{"formula": "reaction N2H4* → NH2NH* + H* on Ru(0001) precovered with 0.6 cymene per nm²", "case": "1.59 nm² cell, cymene: p-cymene", "xc": "RPBE//rev-vdW-DF2", "remark": "the clean surface's cell may differ in width", "transition-state destabilisation relative to the clean surface, both energies referenced to the gas (positive = less stable) [eV]": 0.16}